First-principles data

Crystal; Space group; Method; Result
Mg2NiO3; #12; r2SCAN+U; "Mg a-axis RMS displacement at 298 K 0.063 Å; u_rms(Mg) along b at 298 K 0.063 Å; u_rms,∥c(Mg, 298 K) 0.064 Å; Ni a-axis RMS displacement at 298 K 0.059 Å; u_rms(Ni) along b at 298 K 0.059 Å; u_rms,∥c(Ni, 298 K) 0.059 Å"
F7RhSr2; #14; r2SCAN; "F a-axis RMS displacement at 298 K 0.119 Å; u_rms(F) along b at 298 K 0.120 Å; u_rms,∥c(F, 298 K) 0.119 Å"